formula & symmetry & case & functional & remark & ω$_{max}$(Γ) [cm⁻¹] \\
\hline
NiSrP & P$\bar{6}$m2, hexagonal & on the lattice of SrPtP & HISS & without LO-TO splitting & 245 \\
SnSc$_{2}$O$_{5}$ & Cmc2$_{1}$, orthorhombic & - & rigid-ion Morse (force field) & without LO-TO splitting & 842 \\